PBEsol ΔSCF on HSE06 geometries run on SiO2 on Si(110), Si atom (bonded to 1 O at 1.67 Å and 3 Si at 2.32 to 2.35 Å; 4.1 Å from the defect's centre; 1.0 Å into the Si from the interface) at a Si vacancy (charge 0; 1.0 Å into the Si from the interface) in a stack (remark: atoms' shifts narrowly missed their lab check; one small model of the interface; atoms move off their sites; the frozen core made Si's shifts 12% too large in test molecules; not converged with the cell's size) finished: defect-induced shift in the Si 2p binding energy of the same atom = -0.03 eV, contribution of initial-state effects to the silicon 2p XPS shift compared with the same atom without the defect = -0.02 eV